Calculated properties

Formula, Space group, Case, Functional, Remark, Result
Lu2SCl4, P-1, -, HSE06, -, calculated minimum direct energy gap 4.74 eV
EuSn(BO3)2, R-3, -, r2SCAN, -, theoretical density 5.41 g/cm3; E_coh 6.07 eV per atom
Sc3AsSe3, I4132, -, HSE06, -, calculated minimum direct energy gap 0.60 eV; calculated band-gap energy (incl. SOC) 0.45 eV
Sc2SbSe2, R-3m, -, r²SCAN+rVV10, -, magnetic moment 0.00 μ_B/atom
half-Heusler MgCuSb(110) surface, F-43m, slab: large, r2SCAN, -, r²SCAN ΔE_ads(H) -0.41 eV; DFT-r2SCAN CO adsorption energy -0.99 eV; r²SCAN adsorption energy difference ΔE_H − ΔE_CO 0.58 eV
Cd4Ni3O10, P21/c, -, HSE06, -, calculated minimum direct energy gap 2.05 eV
Ti3C(01-17) surface, P-3m1, -, PBEsol, -, work function 3.93 eV
TaSbO5, Cc, -, r2SCAN, -, magnetic moment 0.00 μ_B/atom
CuPt3O4, Pm-3n, -, r2SCAN, the magnetic order is undecided, magnetic moment 0.02 μ_B/atom
Pr2Ti2O5S2, I4/mmm, -, r2SCAN, -, cell volume per atom 15.9 Å³ per atom
SiC2H4F4, P-1, -, r²SCAN+rVV10, -, theoretical density 1.83 g/cm3; decomposition energy ΔE_d (compound minus competing phases) 31 meV per atom; E_coh 4.64 eV per atom
KW3Te3, Pnma, -, r²SCAN+rVV10, -, calculated electronic band gap 0.00 eV